Simulation summary

tetragonal CaHfBi intermetallic (P4/nmm, No. 129) by r²SCAN+rVV10 (remark: metallic, and in good metals electrons carry most of the heat) → K/μ 1.68, longitudinal sound velocity 3.59 km s⁻¹, S-wave velocity V_S 2.07 km s⁻¹, average sound velocity 2.29 km s⁻¹, Debye characteristic temperature 228 K, minimal lattice thermal conductivity (k_min) 0.48 W m-1 K-1
cubic Ba4Os6O18Cl (I23, No. 197) by DFT-r2SCAN (remark: metallic, and in good metals electrons carry most of the heat) → K/μ 2.19, longitudinal sound velocity 5.06 km s⁻¹, S-wave velocity V_S 2.70 km s⁻¹, average sound velocity 3.01 km s⁻¹, Debye characteristic temperature 369 K, minimal lattice thermal conductivity (k_min) 0.99 W m-1 K-1
hexagonal La3PtCu2In3 intermetallic (P-62m, No. 189) by DFT-r2SCAN → mean net atomic charge of La from Bader analysis 1.36 e, mean net atomic charge of Pt from Bader analysis -1.53 e, mean net atomic charge of Cu from Bader analysis -0.97 e, mean net atomic charge of In from Bader analysis -0.20 e
cubic MgPd3 intermetallic (Fm-3m, No. 225) by DFT-r2SCAN → imaginary part of the interband dielectric function at 3 eV 11, imaginary part of the interband dielectric function at 5 eV 5.1